{"compound": "MoZrN₂", "space_group": "R3̄m", "system": "at p = 5 GPa", "method": "DFT (PBE)", "density of states N(E) averaged over approximately E_F ± 0.2 eV [states/eV per atom]": 0.510, "average electron speed at the Fermi level [10⁵ m/s]": 4.989}
{"compound": "NbPtSe2Te2", "space_group": "P2/m", "method": "DFT (PBE)", "density of states N(E) averaged over approximately E_F ± 0.2 eV [states/eV per atom]": 0.711}
{"compound": "VTaTi₂ZrN₅", "space_group": "Imm2", "system": "[001] axis strained by -4.5%, remaining dimensions unchanged", "method": "DFT (PBE)", "density of states N(E) averaged over approximately E_F ± 0.2 eV [states/eV per atom]": 0.505, "electron spin polarization in an energy window around E_F [%]": 17.62, "maximum local spin moment [μ_B]": 0.895, "E_strain [meV atom⁻¹]": 34.38, "σ_uniaxial (tensile > 0) [GPa]": -24.91}
{"compound": "Ni₂Pd", "space_group": "I4/mmm", "method": "DFT (PBE)", "density of states N(E) averaged over approximately E_F ± 0.2 eV [states/eV per atom]": 1.550, "average electron speed at the Fermi level [10⁵ m/s]": 2.691, "electron spin polarization in an energy window around E_F [%]": -76.57, "maximum local spin moment [μ_B]": 0.758}
{"compound": "WHfTe4", "space_group": "P-6m2", "system": "at 4 GPa", "method": "rev-vdW-DF2", "density of states N(E) averaged over approximately E_F ± 0.2 eV [states/eV per atom]": 0.334}
{"compound": "CoRhFe₂", "space_group": "Cmcm", "system": "(001) plane strained biaxially by +3%, remaining dimensions unchanged", "method": "DFT (PBE)", "density of states N(E) averaged over approximately E_F ± 0.2 eV [states/eV per atom]": 0.926, "electron spin polarization in an energy window around E_F [%]": -70.82, "maximum local spin moment [μ_B]": 3.023, "half-trace of the in-plane stress tensor (compression negative) [GPa]": 11.13}
{"compound": "Ru₂ScRbO₆", "space_group": "I4̄2m", "method": "optB86b-vdW", "density of states N(E) averaged over approximately E_F ± 0.2 eV [states/eV per atom]": 0.597}
{"compound": "SnNbS₄", "space_group": "P2/m", "system": "at p = 4 GPa", "method": "DFT (LDA)", "density of states N(E) averaged over approximately E_F ± 0.2 eV [states/eV per atom]": 0.416}
{"compound": "WZrHf₂C₄", "space_group": "C2/m", "system": "biaxially strained by -1% in the (100) plane", "method": "DFT (r2SCAN)", "density of states N(E) averaged over approximately E_F ± 0.2 eV [states/eV per atom]": 0.277, "E_strain [meV atom⁻¹]": 4.479, "half-trace of the in-plane stress tensor (compression negative) [GPa]": -6.051}
{"compound": "TiCrN₂", "space_group": "P4/mmm", "system": "in the CrZrN₂ lattice", "method": "DFT (PBEsol)", "density of states N(E) averaged over approximately E_F ± 0.2 eV [states/eV per atom]": 0.421, "average electron speed at the Fermi level [10⁵ m/s]": 4.765, "electron spin polarization in an energy window around E_F [%]": 1.69, "maximum local spin moment [μ_B]": 2.696}
{"compound": "PbGeSi₄", "space_group": "P3m1", "method": "RPBE", "remark": "doubtful", "density of states N(E) averaged over approximately E_F ± 0.2 eV [states/eV per atom]": 0.099}
{"compound": "B2 MgSc", "space_group": "Pm-3m", "system": "+2% uniaxial strain along [110]", "method": "DFT (r2SCAN)", "density of states N(E) averaged over approximately E_F ± 0.2 eV [states/eV per atom]": 1.084, "average electron speed at the Fermi level [10⁵ m/s]": 3.483, "E_strain [meV atom⁻¹]": 2.094, "σ_uniaxial (tensile > 0) [GPa]": 1.565}
{"compound": "half-Heusler MnIrSb", "space_group": "F4̄3m", "system": "-2.4% uniaxial strain parallel to [001]", "method": "DFT (PBEsol)", "density of states N(E) averaged over approximately E_F ± 0.2 eV [states/eV per atom]": 0.424, "average electron speed at the Fermi level [10⁵ m/s]": 4.281, "electron spin polarization in an energy window around E_F [%]": 68.84, "maximum local spin moment [μ_B]": 3.191, "E_strain [meV atom⁻¹]": 3.779, "σ_uniaxial (tensile > 0) [GPa]": -2.701}
{"compound": "Ga₆CrLaNd", "space_group": "F4̄3m", "method": "DFT (PBE)", "density of states N(E) averaged over approximately E_F ± 0.2 eV [states/eV per atom]": 0.967, "electron spin polarization in an energy window around E_F [%]": 59.19, "maximum local spin moment [μ_B]": 2.992}
{"compound": "Ru₂TaTi", "space_group": "P4/mmm", "system": "in the TiWRu₂ lattice", "method": "AM05", "density of states N(E) averaged over approximately E_F ± 0.2 eV [states/eV per atom]": 0.758, "average electron speed at the Fermi level [10⁵ m/s]": 4.242}
{"compound": "ordered Pt₂Ge₁.₅Si₁.₅", "space_group": "P6̄m2", "system": "in the Pt₄Sn₃Si₃ lattice", "method": "vdW-DF-C09", "density of states N(E) averaged over approximately E_F ± 0.2 eV [states/eV per atom]": 0.416}
{"compound": "vanadium disilicide", "space_group": "I4/mmm", "method": "DFT (r2SCAN)", "density of states N(E) averaged over approximately E_F ± 0.2 eV [states/eV per atom]": 0.392, "average electron speed at the Fermi level [10⁵ m/s]": 5.275}
{"compound": "Pd₅Ba", "space_group": "P6/mmm", "system": "sheared by +2.25% between the [112̄0] and [11̄00] axes", "method": "optB88-vdW", "density of states N(E) averaged over approximately E_F ± 0.2 eV [states/eV per atom]": 0.873}
{"compound": "GaB3PSb2As", "space_group": "Pm", "method": "DFT (PBEsol)", "density of states N(E) averaged over approximately E_F ± 0.2 eV [states/eV per atom]": 0.163}
{"compound": "ZnPtHf₄", "space_group": "C2/m", "method": "TPSS", "density of states N(E) averaged over approximately E_F ± 0.2 eV [states/eV per atom]": 0.630}
{"compound": "MoTiTe₄", "space_group": "P6̄m2", "system": "biaxially strained by +3% in the (0001) plane", "method": "DFT (PBEsol)", "density of states N(E) averaged over approximately E_F ± 0.2 eV [states/eV per atom]": 0.326}
{"compound": "ordered GaTe₀.₅S₀.₅", "space_group": "P4/mmm", "method": "DFT (PBEsol)", "density of states N(E) averaged over approximately E_F ± 0.2 eV [states/eV per atom]": 0.317, "average electron speed at the Fermi level [10⁵ m/s]": 9.456}
{"compound": "IrNiCl₆", "space_group": "C2", "system": "-4.5% uniaxial strain parallel to [100]", "method": "PBE+D3(BJ)", "density of states N(E) averaged over approximately E_F ± 0.2 eV [states/eV per atom]": 0.641, "electron spin polarization in an energy window around E_F [%]": 82.50, "maximum local spin moment [μ_B]": 1.120, "E_strain [meV atom⁻¹]": 9.580, "σ_uniaxial (tensile > 0) [GPa]": -3.018}
{"compound": "gallium phosphide", "space_group": "P6̄m2", "method": "DFT (PBE)", "density of states N(E) averaged over approximately E_F ± 0.2 eV [states/eV per atom]": 0.419, "average electron speed at the Fermi level [10⁵ m/s]": 10.21, "ΔE relative to the ZB phase [meV atom⁻¹]": 539.2}
{"compound": "PbK₂ClF₆", "space_group": "Fm3̄m", "system": "at p = 1 GPa", "method": "DFT (PBEsol)", "density of states N(E) averaged over approximately E_F ± 0.2 eV [states/eV per atom]": 0.752}
{"compound": "Re₂TiTa", "space_group": "P2/m", "method": "DFT (PBE)", "density of states N(E) averaged over approximately E_F ± 0.2 eV [states/eV per atom]": 0.521, "average electron speed at the Fermi level [10⁵ m/s]": 5.178}
{"compound": "MoTi", "space_group": "Pm-3m", "system": "on the lattice of NbTi", "method": "BLYP", "density of states N(E) averaged over approximately E_F ± 0.2 eV [states/eV per atom]": 2.123, "average electron speed at the Fermi level [10⁵ m/s]": 3.546, "C11 [GPa]": 127.2, "C12 [GPa]": 93.88, "C44 [GPa]": -13.14}
{"compound": "Au2GaBC2", "space_group": "P-6m2", "method": "DFT (LDA)", "density of states N(E) averaged over approximately E_F ± 0.2 eV [states/eV per atom]": 0.265}
{"compound": "Ru₃VZr₂Si₃", "space_group": "Amm2", "method": "DFT (PBEsol)", "density of states N(E) averaged over approximately E_F ± 0.2 eV [states/eV per atom]": 0.652, "electron spin polarization in an energy window around E_F [%]": 9.20, "maximum local spin moment [μ_B]": 0.713}
{"compound": "GaAgOS", "space_group": "P3m1", "method": "DFT (r2SCAN)", "density of states N(E) averaged over approximately E_F ± 0.2 eV [states/eV per atom]": 0.359}
{"compound": "Al₂EuSi₂", "space_group": "P3̄m1", "system": "+1.5% uniaxial strain parallel to [0001]", "method": "DFT (LDA)", "remark": "doubtful", "density of states N(E) averaged over approximately E_F ± 0.2 eV [states/eV per atom]": 0.212, "electron spin polarization in an energy window around E_F [%]": 31.60}
{"compound": "InVP2Br2", "space_group": "P-6m2", "system": "+1% biaxial strain in the (0001) plane", "method": "PBE+D3(BJ)", "density of states N(E) averaged over approximately E_F ± 0.2 eV [states/eV per atom]": 0.591, "E_strain [meV atom⁻¹]": 1.627, "half-trace of the in-plane stress tensor (compression negative) [GPa]": 1.198}